| crystal | symmetry | system | method | result |
|---|---|---|---|---|
| Cu5AgRu2 | No. 156 | uniaxial strain ∥ [0001]: +3%, transverse dimensions constant | GGA-PBEsol | optical reflectance for 589 nm light 68.06 %; 589 nm refractive index 2.429; k (589 nm) 4.320; 193 nm refractive index 0.990; k (193 nm) 1.767 |
| VGe2 | No. 139 | - | GGA-PBEsol | optical reflectance for 589 nm light 55.47 %; 589 nm refractive index 4.785; 193 nm refractive index 1.239; k (193 nm) 3.332 |